a T-phase (P4mm) PbZr₀.₅Ti₀.₅O₃ (001) layer between two grounded Cu (001) contacts (16 cation planes thick, ending in (Zr,Ti)O2 below and PbO above, ordered alloy, fcc Cu strained to fit the film, single domain, polarized away from the top interface) was studied in LDA on r2SCAN+rVV10 geometries (remark: not checked against measurements; an interface reacted; a band edge may be pinned at the Fermi level), where its internal electric field along the film normal (positive along the polarization) equals -2.1 MV/cm. a vacuum-separated HfO₂ (011) slab containing 8 cation planes and constructed from the nonpolar orthorhombic structure (space group Pbcn) (indexed on a 4.9 × 5.7 × 5.2 Å cell, with 2 H2O taken up on each face per 38 Å² cell) was studied in one-shot HSE06 on r2SCAN+rVV10 orbitals and geometries (remark: not checked against measurements; sensitive to the arrangement of H; the k-mesh can miss a band edge), where its EEA from the bulk CB edge on the high-vacuum-level side of the film equals 1.72 eV and its EA (bulk band edge, lower-vacuum-level surface) equals 1.69 eV.